Computed values

bare Ru(0001) surface, surface Ru atom (bonded to 9 Ru, and to S of the adsorbate; level with the adsorbate-free surface's top heavy atom; one of 2 alike) beside reacted SOCl2 (split into OS (on Ru) and 2 × Cl (on Ru)), adsorbate coverage of 0.99 per nm² by RPBE ΔSCF on r2SCAN+rVV10 geometries (remark: other products may be lower) → core-level Ru 3d5/2 binding energy (from the Fermi level, calibrated to one measured line) 279.66 eV, core-level Ru 3d5/2 binding-energy shift (relative to the substrate's own line) -0.34 eV
BaAl₂Si₂ in I4/mmm, r2SCAN-optimized geometry by HSE → product ρλ of resistivity and mean free path (constant mean free path, along a) 41.6 ×10⁻¹⁶ Ω m², product ρλ of resistivity and mean free path (constant mean free path, along c) 48.6 ×10⁻¹⁶ Ω m², product ρλ of resistivity and mean free path (constant mean free path, from the conductivity's mean over directions) 43.7 ×10⁻¹⁶ Ω m²
a 2-atom Rh cluster on α-cristobalite SiO2(101) with 4.9 F per nm², lowest form found, unreacted with the surface by GGA-PBEsol (remark: the same calculation in r2SCAN+rVV10 missed its lab check; rests on an intact structure that is metastable against reacting with the surface; the flat form isn't level) → energy per atom relative to the bulk metal 4.63 eV, binding energy per atom against free atoms (positive if bound) 2.04 eV
vanadium–rhodium interface formed by joining the bcc V(110) and fcc Rh(111) surfaces, bottom-up, ≤ 2.5% lattice strain, aligned close-packed directions by RPBE (remark: the same calculation in r2SCAN missed its lab check; an idealized interface) → work of adhesion (between the lower V and the upper Rh) 5.01 J/m²
isolated neutral Ti–Ge atom pair, lowest electronic state found, classical scattering, repulsive part of the potential, vs. center-of-mass energy by scalar-relativistic PBE0 (remark: not checked against measurements) → momentum-transfer cross section (at 100 eV) 3.71 Å², momentum-transfer cross section (at 300 eV) 2.22 Å², momentum-transfer cross section (at 1000 eV) 1.11 Å², momentum-transfer cross section (at 3000 eV) 0.566 Å²
gaseous CdO, name: cadmium monoxide by ωB97M-V without VV10//ωB97X-D3(BJ) (remark: spin-contaminated) → dipole moment 3.22 D
Ru(CO)⁻ + CO⁺ ion-pair channel of gas-phase Ru(CO)₂ under electron impact by PBE0-D3(BJ)//ωB97X-D3(BJ) (remark: not checked against measurements) → thermochemical threshold energy at 0 K 14.80 eV
Ni(cyclo[C(CHCH3)CHCHCHCH]) adsorbed on Al/Ni-terminated NiAl(110) by rev-vdW-DF2 (remark: this method missed its lab check) → formation energy (against Ni(s), CH4(g) and H2(g)) 6.86 eV
a-In-Zn-O (cation ratio In:Zn = 1:3), Zn atom (bonded to 4 O; 3.93 Å from the defect) at an O vacancy holding one H (charge -1; as H on metal; the missing O was bonded to 1 In and 3 Zn; nearest metals In at 1.4 Å, Zn at 1.8 Å, Zn at 2.1 Å, Zn at 2.7 Å and Zn at 3.3 Å) by r²SCAN (remark: such values missed their lab check; a learned potential made the glass; it may ionize in a larger cell; metals trap two of the electrons, and in HSE06 such forms are almost never as stable as charge +1) → quadrupole coupling C_Q of ⁶⁷Zn 16.0 MHz, field-gradient asymmetry η 0.46
single F atom inserted into amorphous Ti₃₅Al₁₅N₅₀, not ZPE-corrected, mean across cells by RPBE on rescaled r2SCAN geometries (remark: not checked against measurements; the glass itself settled at a saddle, which makes this unsure; a most stable site has a host atom moved to another place, and a lower one may have been missed; for H in metallic glasses such barriers are mostly above the measured ones; a learned potential made the glass) → activation energy of diffusion 2.59 eV
reaction of HfCl₄ with N₂H₄ to form Hf(NH₂NH)Cl₃ and HCl in the gas phase by transition-state theory with Eckart tunneling on PBE0-D3(BJ)//ωB97X-D3(BJ) (remark: the same calculation in ωB97M-V missed its lab check on rates) → log10 of the rate constant in cm³ molecule⁻¹ s⁻¹ (100 °C, high-pressure limit) -15.8, log10 of the rate constant in cm³ molecule⁻¹ s⁻¹ (200 °C, high-pressure limit) -15.4, log10 of the rate constant in cm³ molecule⁻¹ s⁻¹ (300 °C, high-pressure limit) -15.1, log10 of the rate constant in cm³ molecule⁻¹ s⁻¹ (400 °C, high-pressure limit) -14.8
zincblende aluminum monophosphide, Bᵢ by HSE (remark: a lower state may be missing; a charge may not be stable; this method missed its lab check) → transition level above valence band (+3/+2) 0.48 eV, transition level below conduction band (+3/+2) 1.80 eV, transition level above valence band (+2/+1) 0.62 eV, transition level below conduction band (+2/+1) 1.67 eV
β-Si₃N₄(0001) (OH: 6.0 nm⁻², NH: 6.0 nm⁻²), etch step (*N)2(*NH)SiF + HF(g) → (*N)2SiF2···*NH2 (HF adding across the Si-N back bond (to *NH), with a neighbouring group of the surface as the proton's relay), 1.50 nm² slab model by rev-vdW-DF2//r2SCAN+rVV10 (remark: not checked against measurements; the surface is metastable, as it has a lower form) → adsorption energy before reaction (negative if bound) -0.52 eV, reaction energy (from the separated reactants to the product) 0.30 eV
a-InGaZnO₄ at a low density of 5.24 g/cm³, O atom (bonded to 1 In, 1 Ga and 1 Zn at 1.84 to 2.11 Å), defect-free quenched configuration #1 by LAK on r2SCAN geometries (remark: such values missed their lab check; a learned potential made the glass) → quadrupole coupling C_Q of ¹⁷O 4.44 MHz
baddeleyite-type hafnium(IV) oxide, C_O–Si_Hf center, q = +4, 3-coordinate O site, point group C1 by RPBE at r2SCAN's lattice → mean distance from C to 2 O neighbours (for the defect's C) 1.288 Å, mean distance from Si to 2 O neighbours (for the defect's Si) 1.749 Å
a-In-Zn-O (cation ratio In:Zn = 1:5), O atom (bonded to 1 In and 3 Zn; 3.65 Å from the defect) at interstitial H (charge -1; as a hydroxyl; nearest metals Zn at 2.3 Å, Zn at 2.3 Å, In at 2.5 Å, Zn at 2.6 Å and Zn at 2.6 Å) by r²SCAN (remark: not checked against measurements; a learned potential made the glass; it may ionize in a larger cell; metals trap two of the electrons, and in HSE06 such forms are almost never as stable as charge +1; includes a lasting rearrangement of the glass; without the cell's charged background, about 0.2 eV higher per unit of positive charge; with the core hole its sign may differ) → initial-state O 1s binding-energy shift (relative to its element's mean in the defect-free film) 0.06 eV, initial-state O 1s binding-energy shift (relative to the same atom without the defect) -0.02 eV
monoclinic ZrO₂, space group P21/c, with Ge substituted on 25% of the cation sublattice, zero stress, one Zr₂₄Ge₈O₆₄ special quasirandom structure (SQS) by LDA (remark: not checked against measurements; the monoclinic phase is strongly distorted) → mean optical permittivity 5.17
single Mn atom on freestanding 1H-WSe₂ monolayer with an Se divacancy formed by removing the top and bottom Se atoms of one column by RPBE on r2SCAN+rVV10 geometries (remark: the same calculation in r2SCAN+rVV10 missed its lab check) → binding energy (at its deepest site, against the free atom, positive if bound) 2.22 eV, energy relative to the free atom (at the transition state for passing through) 0.26 eV, energy relative to an adatom on the pristine sheet (at its deepest site) -2.31 eV, energy relative to an adatom on the pristine sheet (at the transition state for passing through) 0.17 eV
amorphous ZrO2 on amorphous Al2O3, O atom (bonded to 3 Al at 1.80 to 1.94 Å; 2.4 Å from the defect's centre; 2.7 Å into the amorphous Al2O3 from the interface) at an O vacancy (charge 0; 3.1 Å into the amorphous Al2O3 from the interface) in a stack by PBEsol ΔSCF on HSE06 geometries (remark: atoms' shifts narrowly missed their lab check; one small model of the interface; includes a wider rearrangement of the stack) → core-level O 1s binding-energy shift (relative to the same atom without the defect) -0.09 eV, initial-state part of the O 1s shift (relative to the same atom without the defect) 0.16 eV, final-state (screening) part of the O 1s shift (relative to the same atom without the defect) -0.25 eV
elemental silicon, Hfᵢ, charge +1, spin 3/2, about Td symmetry, nucleus: Si with 4 Si at 2.34 to 2.36 Å, 4.54 Å from the atom with the most spin, mean of 12 alike by HSE → net spin on the atom (in its Voronoi cell) 0.014 electrons, net s spin on the atom (in its PAW sphere) 0.002 electrons, net p spin on the atom (in its PAW sphere) -0.002 electrons, net d spin on the atom (in its PAW sphere) 0.002 electrons
Ni₅Al₃ in Cmmm, N substituting for Ni in an off-center position, Ni(4h), setting with a < b by r²SCAN → relaxation volume (192-site supercell) 1.9 Å³, distance from the defect atom to the nearest Al atom 1.85 Å, displacement of the N defect atom from the center of its site 1.26 Å, Bader charge of the N defect atom -2.38 e
second transition state in the aqueous cleavage of the Si-O bond of Si(OH)3-OB(OH)3⁻ (a cluster model of borosilicate glass) by H3PO4, 3 further explicit waters, etchant at 1 mol/L, associative path; at this point: H transfer by ωB97M-V/SMD//B3LYP-D4 → Si-O Wiberg bond order (bond to the leaving group) 0.57, intrinsic atomic orbital charge on the central Si 1.87 e, intrinsic atomic orbital charge on the leaving O -0.78 e
the reaction Ta(NH2)Cl2* + H* → Ta(NH2)Cl* + HCl* on N-terminated ε-TaN(10-11) by rev-vdW-DF2 (remark: a much lower path may exist; the saddle is mainly another motion than the bond's breaking; a reactant or product has no intact minimum) → Ta-Cl distance in the transition state (breaking bond) 4.13 Å, Cl-H distance in the transition state (forming bond) 1.31 Å, magnitude of the transition state's imaginary frequency (rigid slab) 183 cm-1, net Bader charge on the adsorbate in the transition state 0.00 e, zero-point correction to the forward barrier -0.05 eV
Co on the Zn site at the 180° domain boundary on the (213̄0) plane in wurtzite ZnO, IDB* structure, kink-kink separation 2.5 cells, kink-mediated wall motion using the existing kinks, defect charge state q = 0, areal density 1/(89 Å²) on the wall by PBEsol on r2SCAN+rVV10 geometries (remark: not checked against measurements) → barrier for the same area of wall without the defect 0.482 eV
amorphous SiO2 between TiN(001) electrodes with 1.7 more O per nm², Si atom (bonded to 4 O at 1.60 to 1.63 Å; 4.6 Å into the amorphous SiO2 from the electrode's outer plane) in a stack by r2SCAN ΔSCF (remark: atoms' shifts narrowly missed their lab check; one small model of the interface; the oxide's binding energies are probably too high) → core-level Si 2p binding energy (from the Fermi level, calibrated to one measured line) 103.88 eV
isolated neutral Si–Mn atom pair, energies in the center-of-mass system, collision at zero impact parameter, lowest state found by scalar-relativistic CCSD(T) (remark: not checked against measurements; less sure, as one determinant describes the pair poorly) → distance of closest approach (at 30 eV) 1.156 Å
B-doped m-HfO₂ (P21/c), 12.5 cat% B, with 3.12% compensating O vacancies, zero stress, one Hf₂₈B₄O₆₂ special quasirandom structure (SQS) by r2SCAN+rVV10 (remark: not checked against measurements) → Hill bulk modulus 190 GPa, Hill shear modulus 88 GPa
gas-phase reaction Si(vinyl)Cl3 → SiHCl3 + C2H2 by PBE0-D3(BJ) (remark: not checked against measurements) → reaction enthalpy at 298 K 211.9 kJ/mol, reaction entropy at 298 K and 1 bar 139 J/(mol K)
the aqueous reaction CH3C(O)OOH + SiH(SiH3)(OSiH3)2 → CH3COOH + SiH(OSiH3)3, undissociated molecules at 1 mol/L in pure water, no explicit solvent by ωB97M-V/C-PCM//B3LYP-D4 (remark: checked against only a few measurements) → Gibbs energy of reaction at 25 °C -555.2 kJ/mol
InP in F-43m, under a constant hydrostatic tension of 2 GPa, in tension along [111], other stresses relaxed, stress and strain counted from the hydrostatic state by r²SCAN → lowest phonon frequency (over a small supercell's wavevectors without the translations, negative if imaginary, at 12.5% tensile strain) 2.01 THz
the gas-phase dissociative ionization e⁻ + CoOI → CoI + O⁺ + 2 e⁻ by ωB97M-V//ωB97X-D3(BJ) (remark: not checked against measurements; unsure, as CCSD(T) disagrees) → thermochemical threshold energy at 0 K 17.55 eV
dicobalt hexacarbonyl tert-butylacetylene adsorbed on bare AlN(10-10), coverage 0.59 per nm², reacted: 2 of its C on 1 N, 4 of its O on 1 Al, 1 of its Co on 1 Al, rearranged, and in the adsorbate 1 C-C and 1 Co-C bonds formed by r2SCAN+rVV10 (remark: not checked against measurements; other products may be lower) → reactive adsorption energy from the gas (negative if exothermic) -6.29 eV